formula, case, method, remark, quadrupole coupling C_Q of ²H [MHz], field-gradient asymmetry η
low-density amorphous structure of InGaZnO4 at 5.24 grams per cubic centimetre, "H atom (neighbours Ga at 1.63 Å (which has 3 O), Zn at 1.75 Å (3 O); nearest O at 2.68 and 2.74 Å) at interstitial H (charge -1; as H on metal; nearest metals Ga at 1.6 Å, Zn at 1.7 Å, In at 3.3 Å, Ga at 3.4 Å and In at 3.4 Å)", LAK on r²SCAN geometries, "such values missed their lab check, which had only other elements; a learned potential made the glass; usually not the lowest form at this charge", 0.056, 0.74